{"formula": "HfZrTi2Si3Ge", "sg": "Pm", "xc": "SCAN", "remark": "doubtful: it includes the strain energy of another functional's geometry", "enthalpy of mixing ΔH_mix from the Pm end members HfTi₃Si₃Ge and HfZr₃Si₃Ge [meV/atom]": 15.78}